Simulation summary

formula  symmetry  method  superconducting temperature by isotropic Eliashberg theory in r2SCAN [K]
Na$_{2}$Mg$_{2}$N  #166  isotropic Eliashberg theory in r2SCAN  0.0